Simulation summary

formula & case & method & remark & intrinsic coercive field from the path's steepest slope (forward) [MV/cm] & intrinsic coercive field from the path's steepest slope (backward) [MV/cm] \\
\hline
HfO2 doped with 6.25% W (cation-site basis) in the polar orthorhombic Pca2_1 phase, with 3.12% cation vacancies (cation-site basis) as charge compensation & stress-free, one quasi-random Hf29W2O64 cell, uniform polarization reversal with the polar and spacer layers swapping roles & DFT-LDA & the same calculation in r2SCAN+rVV10 missed its lab check; real films switch at far lower fields & 18.5 & 17.9 \\
HfO2:Ce (Pca2₁, Ce on 6.25% of cation sites) & (111) film at +3% biaxial strain, one quasi-random Hf30Ce2O64 cell, uniform polarization reversal with oxygen crossing the cation planes, through Pbcm & DFT-LDA & the same calculation in r2SCAN+rVV10 missed its lab check; real films switch at far lower fields & 19.7 & 19.6 \\